Computed values

LaAuAlSi2 in I4mm
functional: r2SCAN meta-GGA
ρ: 7.003 g/cc
mean distance to the closest neighbouring atom: 2.681 Å
lattice parameter a: 4.482 Å
c: 9.893 Å
average Au-site bond length (5 nearest neighbors): 2.534 Å

ordered CeMnSi$_{0.25}$Ge$_{0.75}$ in I4mm
functional: r2SCAN meta-GGA
DOS within ~0.4 eV of E$_F$: 1.756 states/eV per atom
energy relative to the composition-weighted average of CeMnSi and CeMnGe in their P4/nmm forms: 0.698 meV per atom

LaAsTe in P4/nmm
functional: HSE06 hybrid DFT
enthalpy of formation: -1.41 eV atom⁻¹

CdZrZnSn in Pmmm
functional: DFT-LDA
DOS within ~0.2 eV of E$_F$: 0.379 states/eV per atom
mean Fermi velocity ⟨v$_F$⟩: 6.377 10⁵ m/s

InGaO$_3$ in R32
functional: DFT (PBEsol)
enthalpy of formation: -1.74 eV atom⁻¹

ZnIn2SnN4 in I-42m
functional: MACE-MPA-0+D3(BJ) (machine-learned potential)
bulk modulus B$_0$: 139 GPa

ordered CdS$_{0.25}$Te$_{0.625}$Se$_{0.125}$ in P1
functional: HSE06 hybrid DFT
calculated E$_{gap}$: 1.54 eV

Ca$_2$SiO$_4$ in Pbam
functional: rigid-ion Morse (force field)
lowest zone-center optical phonon frequency (negative if imaginary): -293.7 1/cm

Pt$_2$B in P4/mmm
functional: DFT (PBEsol)
mean atomic volume: 12.8 Å³ per atom

SrRhNi in Imma
functional: r2SCAN meta-GGA
calculated E$_{gap}$: 0.00 eV

HfWGa in Imma
functional: HSE06 hybrid DFT
DOS within ~0.2 eV of E$_F$: 0.533 states/eV per atom

ordered Na$_{0.5}$Li$_{0.5}$BeSb in P-3m1
functional: PET-OMAD-S (machine-learned potential)
mean atomic volume: 19.4 Å³ per atom

CsPSSe$_2$ in Immm, -1.6% uniaxial strain along [100]
functional: r2SCAN meta-GGA
mean atomic volume: 33.7 Å³ per atom

Hf$_2$Zr$_4$B$_3$C in C2
functional: r2SCAN meta-GGA
mean atomic volume: 16.6 Å³ per atom

Ti5Zn in P4/mmm
functional: HSE06 hybrid DFT
calculated E$_{gap}$: 0.00 eV

ordered YSe$_{0.5}$S$_{0.5}$ in R3m
functional: r2SCAN meta-GGA
DOS within ~0.4 eV of E$_F$: 0.227 states/eV per atom
highest Γ-point phonon frequency of the simulation cell: 320.0 1/cm